second transition state in the aqueous cleavage of the B-O bond of BF2-OSi(OH)3 (a cluster model of borosilicate glass) by HF2⁻ with NH4⁺, 3 further explicit waters, etchant at 1 mol/L, its parts already together, associative path; at this point: H transfer / B3LYP-D4/C-PCM / distance between the central B and the leaving O 1.544 Å / modulus of the imaginary frequency ω$_{i}$ 104 cm⁻¹